DFT results

lonsdaleite (carbon) was studied in HSEsol, where its calculated lowest direct band-gap energy E_dir equals 6.283 eV. Experimentally, C (diamond, Fd-3m) has a smallest direct gap of 7.3 eV (Γ25'v to Γ15c).
Within GGA-PBEsol, a 2D sheet of Ga4SSeTe2 (+2% uniaxial strain along the shortest lattice vector, other dimensions fixed) is found to have a calculated lowest direct band-gap energy E_dir of 1.466 eV.
HfZrO4 (P-4m2) (-2% biaxial strain in the (001) plane) was studied in GGA-PBE, where its calculated lowest direct band-gap energy E_dir equals 4.587 eV.
Within LDA, CdO2Sn (P4mm) is found to have a calculated lowest direct band-gap energy E_dir of 1.057 eV.
Li2MoO6Zr (R3) (7.5 GPa) was studied in GGA-PBE, where its calculated lowest direct band-gap energy E_dir equals 2.780 eV.
Al6As5P (P3m1) was studied in PBE0, where its calculated lowest direct band-gap energy E_dir equals 3.541 eV.
Au2ZnGeS4 (I-42m) was studied in HSE06, where its calculated lowest direct band-gap energy E_dir equals 0.672 eV.
GeHfO4 (Cmmm) was studied in HSEsol, where its calculated lowest direct band-gap energy E_dir equals 3.254 eV.